DFT results

α-cristobalite SiO2(101) with 4.9 single silanols per nm², reaction O-Zr(C5H5)(NMe2)2* + H → O-Zr(C5H5)(NMe2)(NMeCH2)* + H2 (hydrogen abstraction by a radical; following O-H* + ZrCp(NMe2)3 → O-Zr(C5H5)(NMe2)2* + HNMe2; the grafted Zr is bonded to one O of the surface), 1.63 nm² cell
functional: r²SCAN+rVV10
H-H distance at the transition state (a bond that the reaction forms): 1.21 Å
TS bond length of the scissile C-H bond: 1.19 angstrom
lower bound for the imaginary frequency ν‡ at the saddle point: 474 cm-1

H-covered Ge(001)-2×1, reaction H* + H* → H2(g) (recombinative desorption; both atoms leave one Ge atom) with both atoms from the first of two neighbouring top atoms that aren't dimerised (GeH-H and GeH-H), 2.56 nm² cell
functional: r²SCAN+rVV10
d(H–H) at the TS (bond formed): 1.24 angstrom
R(Ge-H) in the transition-state geometry, shorter of the two bonds broken: 1.60 angstrom
TS bond length of the longer of the two Ge–H bonds that are cleaved: 1.71 angstrom
lower bound on the imaginary vibrational wavenumber of the transition state: 1136 cm-1

otherwise H-covered Si(001)-2×1, reaction SnH3* → SnH* + H2(g) (elimination from an adsorbed fragment; the group's H leaves with one of its own H atoms) at the two atoms of one dimer (Ge-SnH3 and Ge-H), 2.36 nm² cell
functional: r²SCAN+rVV10
remark: the surface rearranged as it relaxed
d(H–H) at the TS (bond formed): 1.28 angstrom
R(Sn-H) in the transition-state geometry, shorter of the two bonds broken: 1.85 angstrom
TS bond length of the longer of the two Sn–H bonds that are cleaved: 1.99 angstrom
lower bound on the imaginary vibrational wavenumber of the transition state: 975 cm-1

otherwise clean Si(001)-2×1, with one C atom just under the site, reaction H* + H* → H2(g) (recombinative desorption) at neighbouring atoms of two dimers in one row (Si-H and Si-H), 2.36 nm² cell
functional: r²SCAN+rVV10
remark: a bare dimer is flat rather than buckled in some state
d(H–H) at the TS (bond formed): 0.99 angstrom
R(Si-H) in the transition-state geometry, shorter of the two bonds broken: 1.90 angstrom
TS bond length of the longer of the two Si–H bonds that are cleaved: 1.96 angstrom
lower bound on the imaginary vibrational wavenumber of the transition state: 870 cm-1

hydrogen-covered GaN(000$\bar{1}$), reaction SiH4(g) + H* → SiH3* + H2(g) (exchange with a surface group; the molecule's H atom bonds to the surface group's H atom, and the rest of the molecule stays on the surface) at a surface N atom, H on three top atoms in four, 1.05 nm² cell
functional: r²SCAN+rVV10
d(H–H) at the TS (bond formed): 0.95 angstrom
TS bond length of the Si–H bond that is cleaved: 1.97 angstrom
TS bond length of the N–H bond that is cleaved: 1.39 angstrom
lower bound on the imaginary vibrational wavenumber of the transition state: 878 cm-1

H-terminated Si(001)-(2×1) with one subsurface As atom directly below the reaction site, reaction H* + H* → H2(g) (recombinative desorption) at the two atoms of one dimer (Si-H and Si-H), 2.36 nm² cell
functional: r²SCAN+rVV10
d(H–H) at the TS (bond formed): 1.03 angstrom
R(Si-H) in the transition-state geometry, shorter of the two bonds broken: 1.78 angstrom
TS bond length of the longer of the two Si–H bonds that are cleaved: 1.82 angstrom
lower bound on the imaginary vibrational wavenumber of the transition state: 1336 cm-1

H-passivated Si(110), reaction H* + H* → H2(g) (recombinative desorption) at two top atoms that surface each other across a trough (Si-H and Si-H), 1.25 nm² cell
functional: r²SCAN+rVV10
d(H–H) at the TS (bond formed): 0.77 angstrom
R(Si-H) in the transition-state geometry, shorter of the two bonds broken: 2.50 angstrom
TS bond length of the longer of the two Si–H bonds that are cleaved: 2.50 angstrom
lower bound on the imaginary vibrational wavenumber of the transition state: 264 cm-1